Computed values

Q: What does PBEsol give for an Ag substitutional on Ga (Ag_{Ga}) in rhombohedral lanthanum gallate (1 in 8)?
A: The energy of substitution is 6.05 eV.

Q: What does SOGGA give for a Si substitutional on Ge (Si_{Ge}) (site 1 of 5) in Ga1 Ge7 Ti4 (C2) (1 in 28) (remark: doubtful: it includes the strain energy of another functional's geometry)?
A: The energy of substitution is -0.15 eV.

Task: estimate the r2SCAN+SOC result for a Pb substitutional on Al (Pb_{Al}) (site 7 of 7) in Al11 Ti5 (P4mm) (1 in 22).
Answer: energy of substitution 1.72 eV

Task: estimate the r²SCAN result for a Pt substitutional on Pd (Pt_{Pd}) (site 3 of 7) in Fe3 Pd13 (Amm2) (1 in 26).
Answer: energy of substitution -0.10 eV

Task: estimate the HSE06 result for a Si substitutional on Ga (Si_{Ga}) (site 1 of 2) in Cu3 Ga4 In1 O8 (Pmm2) (1 in 8).
Answer: energy of substitution -1.46 eV

Q: What does r²SCAN give for a Zn substitutional on In (Zn_{In}) in In1 Mg7 (C2/m) (1 in 4)?
A: The energy of substitution is 0.51 eV.

Q: What does PBEsol give for a F substitutional on N (F_{N}) (site 1 of 3) in C2 Cr1 N3 Ti4 (R3m) (1 in 12)?
A: The energy of substitution is -0.86 eV.

Q: What does OFR2 give for a Pb substitutional on Pt (Pb_{Pt}) in fluorite-type PtSn2 (1 in 8) (remark: doubtful: it includes the strain energy of another functional's geometry)?
A: The energy of substitution is 3.31 eV.

Q: What does r²SCAN give for a Pt substitutional on Ag (Pt_{Ag}) in Ag2 Al8 Cu3 (Cmmm) (1 in 4)?
A: The energy of substitution is -3.06 eV.

Q: What does SevenNet-l3i5+D3(BJ) (machine-learned potential) give for Br substituting for S (site 3 of 3) in In2Sb2S3Te3 (R3m) (1 in 12)?
A: The energy of substitution is -0.50 eV.

Q: What does PBEsol give for Fe substituting for Ti (site 1 of 2) in CrTiHfN3 (Cm) (1 in 6)?
A: The energy of substitution is 3.77 eV.

Task: estimate the vdW-DF-cx result for a Ba substitutional on Sr (Ba_{Sr}) (next to 12 Al, 3 Ca and 1 Sr) in ordered Sr0.75Ca0.25Al2 (R3m) (1 in 12) (remark: doubtful: it includes the strain energy of another functional's geometry).
Answer: energy of substitution 0.19 eV

Task: estimate the PBEsol result for a Pb substitutional on Cu (Pb_{Cu}) (site 1 of 2) in As1 Cu3 S4 (I-42m) (1 in 15).
Answer: energy of substitution 0.99 eV

Q: What does MS-PBEl give for a Cr substitutional on Ta (Cr_{Ta}) in A15 Ta3Sn (1 in 24) (remark: doubtful: it includes the strain energy of another functional's geometry)?
A: The energy of substitution is 0.73 eV.

Q: What does PBEsol give for a Cl substitutional on S (Cl_{S}) (next to 4 Ba and 2 La) in Ba5 La3 S8 (R-3m) (1 in 16)?
A: The energy of substitution is 0.47 eV.

Task: estimate the LDA result for Pb substituting for Ge in Cu2GeS3 (Imm2) (1 in 5) (remark: doubtful: it includes the strain energy of another functional's geometry).
Answer: energy of substitution 0.81 eV